[RPBE ΔSCF on r²SCAN+rVV10 geometries] clean Cu(111) surface, surface Cu atom (bonded to 9 Cu, and to C of the adsorbate; 0.1 Å above the adsorbate-free surface's top heavy atom; one of 2 alike) beside intact adsorbed C2H2, coverage 1.14 × 10¹⁴ cm⁻²: Cu 2p3/2 core-level binding energy relative to EF (calibrated against one experimental peak) = 932.77 eV, Cu 2p3/2 CLS relative to the substrate component = -0.04 eV
[r²SCAN ΔSCF on r²SCAN+rVV10 geometries] bare Cu₂O (111) substrate, surface Cu atom (bonded to O, and to C of the adsorbate; 0.7 Å below the adsorbate-free surface's top heavy atom) beside reacted SiMe3Cl (split into C3H9Si (on Cu and O) and Cl (on Cu)), coverage 0.81 × 10¹⁴ cm⁻² (remark: its lab check passed, but had no case like this; another termination may be more stable; the surface is metastable, as it has a lower form; includes a rearrangement of the slab; its calibration, in a metal, may not carry over; other products may be lower; less sure for a transition metal in a compound): BE(Cu 2p3/2) relative to E_vac of the surface prior to adsorption (single-line experimental calibration) = 937.78 eV